Computed values

Task: estimate the HSE06+D3 result for CHBr3 (space group P63) (at 8 GPa).
Answer: calculated band gap 4.44 eV

Task: estimate the SCAN+rVV10 result for Cr2B3 (space group Cmcm) (remark: doubtful: it includes the strain energy of another functional's geometry).
Answer: formation energy -0.29 eV/atom

Q: What does DFT (r2SCAN) give for CaSc2FeO6 (space group R-3) (remark: doubtful)?
A: The density of states within about 0.2 eV of the Fermi level is 0.454 states/eV per atom and the spin polarisation near the Fermi level is 100 %.

Q: What does DFT (r2SCAN) give for Nb2MoO6 (space group P3)?
A: The formation energy is -2.50 eV/atom.